Computed values

PBE gives a sheet of Ga2SeS (+1% uniaxial strain along a shortest lattice vector) an energy relative to the unstrained cell of 0.539 meV/atom and a uniaxial stress, positive in tension of 0.689 N/m. PET-MAD-S 1.6 (machine-learned potential) predicts that C40 TaGe2 ((10-10) biaxial strain, ε∥ = -4.5%, ε⊥ = 0) has an energy relative to the unstrained cell of 90.34 meV/atom and a mean in-plane stress, positive in tension of -23.32 GPa. RPBE predicts that cubic perovskite BaZrO3 (+2% [111] uniaxial strain, lateral dimensions fixed) has an energy relative to the unstrained cell of 4.320 meV/atom and a uniaxial stress, positive in tension of 4.732 GPa. PBE gives La2Au2SnAs (P-6m2) (-3% biaxial strain in the (0001) plane, other dimensions held) (remark: doubtful) an energy relative to the unstrained cell of 31.65 meV/atom. PBEsol predicts that TaNbVN3 (P-6, hexagonal) ((11-20) biaxial strain, ε∥ = +3%, ε⊥ = 0) has an energy relative to the unstrained cell of 38.72 meV/atom and a mean in-plane stress, positive in tension of 18.60 GPa. PBEsol predicts that SnZnSeTe (Pm, monoclinic) ((001) biaxial strain, ε∥ = -3%, ε⊥ = 0) has an energy relative to the unstrained cell of 12.92 meV/atom and a mean in-plane stress, positive in tension of -2.252 GPa. PBEsol predicts that Sr2TiSnO6 (I4/m) (+0.5% biaxial strain in the (001) plane) has an energy relative to the unstrained cell of 0.463 meV/atom and a mean in-plane stress, positive in tension of 1.439 GPa. SevenNet-l3i5 (machine-learned potential) gives Co (Fm-3m, cubic) (+1.5% uniaxial deformation along [111]) an energy relative to the unstrained cell of 1.987 meV/atom and a uniaxial stress, positive in tension of 3.959 GPa. PET-OMat-S (machine-learned potential) gives NaLiNb2O6 (R3, rhombohedral) ((11-20) biaxial strain, ε∥ = +2%, ε⊥ = 0) an energy relative to the unstrained cell of 5.672 meV/atom and a mean in-plane stress, positive in tension of 3.534 GPa. PET-OMAD-S+D3(BJ) (machine-learned potential) gives CsPt2Se3 (R-3m, rhombohedral) ((0001) biaxial strain, ε∥ = +1%, ε⊥ = 0) an energy relative to the unstrained cell of 1.540 meV/atom and a mean in-plane stress, positive in tension of 0.928 GPa. MACE-MPA-0+D3(BJ) (machine-learned potential) predicts that In2GaAlO6 (R3, rhombohedral) (+3% [0001] uniaxial strain, lateral dimensions fixed) has an energy relative to the unstrained cell of 7.369 meV/atom and a uniaxial stress, positive in tension of 7.166 GPa. MEAM (force field) gives TiNiAl (Amm2, orthorhombic) (+3% uniaxial deformation along [010]) an energy relative to the unstrained cell of 5.455 meV/atom and a uniaxial stress, positive in tension of 4.334 GPa. PBEsol gives SrTiO3 (P4/mbm, tetragonal) (-0.8% isotropic strain within the (110) plane) an energy relative to the unstrained cell of 2.059 meV/atom and a mean in-plane stress, positive in tension of -3.259 GPa. MACE-MPA-0+D3(BJ) (machine-learned potential) gives SnGeF8 (C2/m) (+2% uniaxial strain along [010], other dimensions held) an energy relative to the unstrained cell of 3.796 meV/atom and a uniaxial stress, positive in tension of 4.238 GPa. MACE-MPA-0+D3(BJ) (machine-learned potential) gives BiTeCl (P6_3mc, hexagonal) (+1.5% [0001] uniaxial strain, lateral dimensions fixed) an energy relative to the unstrained cell of 0.679 meV/atom and a uniaxial stress, positive in tension of 0.429 GPa. PET-OMat-S (machine-learned potential) gives Ti5CN4 (C2/m, monoclinic) (shear strain of +2.25% between the [001] and [010] directions) an energy relative to the unstrained cell of 2.770 meV/atom and a shear stress of 4.037 GPa. r2SCAN gives B2NP (P3m1, trigonal) (+3% uniaxial deformation along [0001]) an energy relative to the unstrained cell of 15.23 meV/atom and a uniaxial stress, positive in tension of 18.11 GPa. PET-OMAD-S+D3(BJ) (machine-learned potential) predicts that tetradymite-type Sb2SeTe2 (-0.8% isotropic strain within the (0001) plane) has an energy relative to the unstrained cell of 0.538 meV/atom and a mean in-plane stress, positive in tension of -0.423 GPa. r2SCAN gives Al2O3 (Pna2_1, orthorhombic) (+1% isotropic strain within the (001) plane) an energy relative to the unstrained cell of 2.584 meV/atom and a mean in-plane stress, positive in tension of 4.564 GPa. PET-MAD-S 1.6 (machine-learned potential) gives Chevrel-phase LiMo6Se8 (-1.5% isotropic strain within the (0001) plane) an energy relative to the unstrained cell of 1.595 meV/atom and a mean in-plane stress, positive in tension of -0.846 GPa. revPBE+D3 gives wurtzite AlN (P6_3mc, hexagonal) (-4.5% uniaxial deformation along [11-20]) (remark: doubtful: it includes the strain energy of another functional's geometry) an energy relative to the unstrained cell of 11.88 meV/atom. LDA gives MoCrO5S (Pm) (-0.5% biaxial strain in the (001) plane) (remark: doubtful: it relaxed to a cell whose proportions differ from the given one's by over 8%) an energy relative to the unstrained cell of 0.362 meV/atom and a mean in-plane stress, positive in tension of -0.754 GPa. r2SCAN gives ThCu2Sn2 (P4/nmm) (+2% biaxial strain in the (001) plane, other dimensions held) an energy relative to the unstrained cell of 10.49 meV/atom and a mean in-plane stress, positive in tension of 3.835 GPa. PBE+D3(BJ) predicts that ordered W0.5Mo0.5Se2 (P-6m2, hexagonal) (-2.25% uniaxial deformation along [0001]) has an energy relative to the unstrained cell of 2.511 meV/atom and a uniaxial stress, positive in tension of -1.797 GPa.